Computed values

Compound; Symmetry; System; Method; Remark; Seebeck coefficient α for a doping density of 1e+18/cm³ at 900 K [μV K⁻¹]; Seebeck coefficient α for a doping density of 1e+19/cm³ at 900 K [μV K⁻¹]; Seebeck coefficient α for a doping density of 1e+20/cm³ at 900 K [μV K⁻¹]; Seebeck coefficient α for a doping density of 1e+21/cm³ at 900 K [μV K⁻¹]
Cd5TeS4; I-4m2, No. 119; holes; r2SCAN + SOC; The undoped crystal's own electrons and holes change the coefficient by 10 μV/K or more up to 10¹⁸ per cm³ at 900 K, and the second set's often at heavier doping and lower temperature too. Those values hang on the gap, and on giving electrons and holes the same relaxation time. r2SCAN usually makes a gap too narrow. HSE06 gives these bands a gap of 1.21 eV; 428; 508; 316; 116
InGeSe; R-3m, No. 166; holes; r2SCAN + SOC; The undoped crystal's own electrons and holes change the coefficient by 10 μV/K or more up to 10¹⁸ per cm³ at 600 K and up to 10¹⁹ at 900 K, and the second set's often at heavier doping and lower temperature too. Those values hang on the gap, and on giving electrons and holes the same relaxation time. r2SCAN usually makes a gap too narrow. HSE06 gives these bands a gap of 0.72 eV; 57; 321; 161; 52
Sr2RhTaO6; I4/m, No. 87; mobile electrons; r2SCAN + SOC; -; -695; -498; -303; -134
Sr5SeS4; C2/m, No. 12; holes; HSE06 + SOC; -; 687; 489; 296; 131
Ho2O2(CN2); P-3m1, No. 164; holes; r2SCAN + SOC; -; 837; 639; 441; 244
Ca4Sb2S; I-42d, No. 122; mobile electrons; r2SCAN + SOC; The undoped crystal's own electrons and holes change the coefficient by 10 μV/K or more up to 10¹⁸ per cm³ at 900 K, and the second set's often at heavier doping and lower temperature too. Those values hang on the gap, and on giving electrons and holes the same relaxation time. r2SCAN usually makes a gap too narrow. HSE06 gives these bands a gap of 1.60 eV; -777; -588; -392; -202
ScAgSn; P-62m, No. 189; holes; HSE06 + SOC; -; -4; -4; 0; 47
Y4N2Te2Se; C2/m, No. 12; mobile electrons; r2SCAN + SOC; The undoped crystal's own electrons and holes change the coefficient by 10 μV/K or more up to 10¹⁸ per cm³ at 600 K and up to 10¹⁹ at 900 K, and the second set's often at heavier doping and lower temperature too. Those values hang on the gap, and on giving electrons and holes the same relaxation time. r2SCAN usually makes a gap too narrow. HSE06 gives these bands a gap of 1.05 eV; -11; -402; -271; -75
orthorhombic distrontium silicide; -; mobile electrons; r2SCAN + SOC; The undoped crystal's own electrons and holes change the coefficient by 10 μV/K or more up to 10¹⁹ per cm³ at 900 K, and the second set's often at heavier doping and lower temperature too. Those values hang on the gap, and on giving electrons and holes the same relaxation time. r2SCAN usually makes a gap too narrow. HSE06 gives these bands a gap of 0.83 eV; -294; -317; -173; -105
Ge(TeO3)2; P21/c, No. 14; mobile electrons; r2SCAN + SOC; -; -783; -585; -386; -188
Si7C; P-43m, No. 215; mobile electrons; r2SCAN + SOC; The undoped crystal's own electrons and holes change the coefficient by 10 μV/K or more up to 10¹⁹ per cm³ at 300 K, up to 10²⁰ at 600 K and up to 10²⁰ at 900 K, and the second set's often at heavier doping and lower temperature too. Those values, of which some even have their sign reversed, hang on the overlap, and on giving electrons and holes the same relaxation time. r2SCAN can close a real gap. HSE06 gives these bands a gap of 0.20 eV; 53; 47; -15; -78
Lu3TlC; Pm-3m; holes; r2SCAN + SOC; The undoped crystal's own electrons and holes change the coefficient by 10 μV/K or more up to 10²⁰ per cm³ at 300 K, up to 10²⁰ at 600 K and up to 10²¹ at 900 K, and the second set's often at heavier doping and lower temperature too. Those values, of which some even have their sign reversed, hang on the overlap, and on giving electrons and holes the same relaxation time. r2SCAN can close a real gap. HSE06 gives these bands no gap; -36; -34; -8; 112
Cs2UO2Cl4 (cesium uranyl chloride); C2/m, No. 12; mobile electrons; HSE06 + SOC; The electrons are so heavy that they may hop rather than move in bands, which the calculation assumes; -782; -583; -384; -178
Cd3ZnO4; Pmn21, No. 31; holes; r2SCAN + SOC; The undoped crystal's own electrons and holes change the coefficient by 10 μV/K or more up to 10¹⁸ per cm³ at 300 K, up to 10¹⁹ at 600 K and up to 10²⁰ at 900 K, and the second set's often at heavier doping and lower temperature too. Those values, of which some even have their sign reversed, hang on the gap, and on giving electrons and holes the same relaxation time. r2SCAN usually makes a gap too narrow. HSE06 gives these bands a gap of 1.29 eV; -136; -95; 295; 203
Ga2Se2S; Cc, No. 9; holes; HSE06 + SOC; -; 722; 524; 327; 143
HfB2O5; P21/c; electrons; r2SCAN + SOC; -; -782; -584; -387; -197